First-principles data

formula, symmetry, system, functional, remark, result
Pt8Al, P-31m, -, r2SCAN meta-GGA, -, heat of formation -0.3 eV atom⁻¹
RbScTe2, I4/mcm, (100) face, r2SCAN+rVV10, -, ionization energy 5.7 eV
Ti6O11, C2/m, (110) face, r2SCAN meta-GGA, -, surface energy σ 0.8 J m⁻²
Cu7MgMo3O16(SO4), Pm, -, HSE06 hybrid DFT, the magnetic order is undecided, largest atomic magnetic moment 0.75 μ_B; μ_0M_s 0.03 T; energy change from FM to the most stable non-FM ordering -3 meV per magnetic atom
CoGa2, P4/mmm, -, r2SCAN meta-GGA, -, "ħω_p (minimum over directions) 4.83 eV; plasma frequency maximized over polarization directions 6.37 eV; a-axis plasma frequency 6.37 eV; ħω_p,b 6.37 eV; plasma energy along the c direction 4.83 eV; rms Fermi velocity 6.10 10⁵ m/s"
ScCo2B2, I4/mmm, -, r2SCAN meta-GGA, -, net magnetization 0.0 Bohr magnetons per atom
Y4Mg4ON2Se5BrF, P-1, (20-3) face, r2SCAN+rVV10, -, surface energy σ 0.8 J m⁻²
CaTaO3, Pnma, (101) face, r2SCAN meta-GGA, perhaps lowered by a distortion, surface energy σ 1.1 J m⁻²